Calculated properties

## adsorbate-free Pt(111), one impact of a neutral 4 eV Xe atom, incident at 45° from the normal, on a line that passes 1.30 Å from Pt at the top and 0.93 Å from Pt at the top, slab at 0 K
r2SCAN molecular dynamics results
remark: not checked against measurements; one trajectory, not a mean
number of ruptured substrate bonds in the final configuration: 0.00

## adsorbate-free monoclinic HfO2(-111), one impact of a neutral 15 eV Ar atom, incident along the normal, aimed at a point 0.1 Å from the middle of the widest gap between the top atoms, on a line that passes 0.30 Å from O 2.0 Å below the top and 1.78 Å from Hf 1.5 Å below the top, slab at 0 K
r2SCAN molecular dynamics results
remark: not checked against measurements; one trajectory, not a mean
number of ruptured substrate bonds in the final configuration: 0.00